We ran GGA-PBEsol on AuZn in No. 221 (using the AuCu cell parameters) and found that its electronic DOS in a window of about ±0.2 eV centered on the Fermi energy is 0.221 states/eV per atom and its mean magnitude of the group velocity on the Fermi surface is 15.40 10⁵ m/s.

We ran GGA-PBEsol on Cs₂SrPb₂Se₄ in No. 12 (-1% equibiaxial strain in (001)) and found that its E_strain is 0.965 meV per atom and its average in-plane stress (σxx + σyy)/2 (tensile > 0) is -0.446 GPa.

When Ag2TeI4 in I4/m (-1.6% biaxial strain in the (100) plane) is calculated with r²SCAN+D3(BJ)-ATM, the computed band-gap energy is 1.65 eV.

When MgGa₂SiN₄ in No. 121 (at a pressure of 3 GPa) is calculated with r2SCAN meta-GGA, the lowest q = 0 optical phonon frequency ν_opt (minus sign if imaginary) is 214.4 cm^-1, the average high-frequency dielectric constant is 4.745, the directionally averaged long-wavelength refractive index is 2.178 and the extraordinary minus ordinary refractive index is 0.017.

We ran HSE06 hybrid DFT on ordered Mg₀.₆Zn₀.₄Se in No. 166 (remark: without LO-TO splitting) and found that its highest Γ-point phonon frequency is 328 cm^-1.

We ran HSE06 hybrid DFT on ordered Al₀.₂Ga₀.₈P₀.₈Sb₀.₂ in No. 160 and found that its electron band mass is 0.19 m0.

When BaVNiSb₂ in No. 119 is calculated with r2SCAN meta-GGA, the unit cell dimension a is 4.310 angstrom, the length of lattice vector c is 13.71 angstrom, the density is 6.397 g/cm3, the average nearest-neighbor distance is 2.812 angstrom and the average nearest-neighbor distance around Ba (CN = 20) is 3.930 angstrom.

When V₂In in No. 139 (-2% equibiaxial strain in (001)) is calculated with PET-MAD-S 1.6 (machine-learned potential) (remark: without LO-TO splitting), the highest Γ-point phonon frequency is 342 cm^-1.

When TaCo₂P₂ in No. 164 (using the ZrCo₂P₂ cell parameters) is calculated with GGA-PBEsol, the phonon-limited basal-plane resistivity at room temperature is 31.26 μΩ cm, the c-axis ρe-ph at room temperature is 22.66 μΩ cm, the λe-ph is 0.378 and the mean free path of electrons at room temperature is 5.248 nm.

We ran PET-MAD-S 1.6 (machine-learned potential) on Hf₈Rh₂AgAu in No. 139 (-1% equibiaxial strain in (110)) and found that its average volume per atom is 19.4 A^3/atom.

We ran GGA-PBEsol on NbP₂ in No. 12 (remark: without LO-TO splitting) and found that its highest Γ-point phonon frequency is 436 cm^-1.

We ran r2SCAN meta-GGA on RbBa₂TaO₅ in No. 71 and found that its average volume per atom is 17.8 A^3/atom.

When fcc Pt is calculated with SCAN, the electronic DOS in a window of about ±0.2 eV centered on the Fermi energy is 1.628 states/eV per atom and the mean magnitude of the group velocity on the Fermi surface is 4.586 10⁵ m/s.

When HfV2B6 in P6/mmm is calculated with HSE12, the B0 is 293 GPa.

We ran HSE06 hybrid DFT on Au3PSe4 in Pmn21 and found that its computed band-gap energy is 1.14 eV.

We ran DFT-LDA on ScPS4 in P-1 and found that its average volume per atom is 20.3 A^3/atom.

We ran AM05 on Cu2CdSiSTe2Se in Cm (+1.2% shear strain between [100] and [010]) and found that its E_strain is 0.155 meV per atom and its tangential stress is 0.170 GPa.

When Cr4Zn in I4/m is calculated with MACE-MPA-0 (machine-learned potential), the lowest q = 0 optical phonon frequency ν_opt (minus sign if imaginary) is 112.2 cm^-1.

We ran GGA-PBEsol on hexagonal ZnTiO₃ and found that its lowest q = 0 optical phonon frequency ν_opt (minus sign if imaginary) is 135.1 cm^-1.

When Li₂CaTiO₄ in No. 121 is calculated with sX-LDA, the average volume per atom is 10.3 A^3/atom.

When CdN6 in C2 (at 15 GPa) is calculated with DD-r²SCANH, the computed band-gap energy is 3.45 eV.

When Au3Hg2In3Te8 in P-4 is calculated with GGA-PBEsol, the B0 is 48 GPa.

When ordered Sb₂Se₂Te₀.₅S₀.₅ in No. 10 ((001) biaxial strain, ε∥ = -1.5%, ε⊥ = 0) is calculated with HSE06+D3(BJ) (remark: doubtful: the gap is so narrow that the bands may be crossed or inverted), the computed band-gap energy is 0.07 eV.

When CrCuTe4 in P2/m (-3% biaxial strain in the (100) plane) is calculated with HSE06 hybrid DFT, the average volume per atom is 25.8 A^3/atom.

When HfBC in No. 194 is calculated with HSE06 hybrid DFT (remark: doubtful: it includes the strain energy of another functional's geometry), the enthalpy of formation is -0.29 eV per atom.

When GaAl₅P₅As in No. 8 (at a pressure of 3 GPa) is calculated with r2SCAN meta-GGA (remark: without LO-TO splitting), the highest Γ-point phonon frequency is 465 cm^-1.

When Ag2HgSiS2Se2 in Fmm2 is calculated with HISS+SOC, the average volume per atom is 23.9 A^3/atom.

When BaMgO₂ in No. 129 is calculated with MS2 (remark: doubtful), the orientationally averaged effective hole mass (harmonic average) is 1.443 m0.

We ran r2SCAN meta-GGA on Mg₄PdTl in No. 97 and found that its density is 5.346 g/cm3, its average nearest-neighbor distance is 2.844 angstrom, its unit cell dimension a is 6.792 angstrom, its length of lattice vector c is 5.494 angstrom and its average Tl-site bond length (10 nearest neighbors) is 2.863 angstrom.

We ran HSE06 hybrid DFT on NaYRuH₆ in No. 216 and found that its enthalpy of formation is -0.63 eV per atom.

When AuGaTe₂ in No. 122 is calculated with GGA-PBEsol, the shear modulus (VRH average) is 20.45 GPa, the E_Hill is 54.58 GPa, the c11 is 72.95 GPa, the c12 is 47.06 GPa, the c13 is 46.18 GPa and the c33 is 69.62 GPa.

We ran MS2 on CrFeCoSn in No. 216 (remark: doubtful: the cells may be in different spin or electronic states, so their differences needn't come from the stated change) and found that its electronic DOS in a window of about ±0.2 eV centered on the Fermi energy is 1.099 states/eV per atom, its mean magnitude of the group velocity on the Fermi surface is 2.642 10⁵ m/s, its spin polarization near the Fermi level is -36.09 % and its highest spin moment of any atom is 3.060 Bohr magnetons.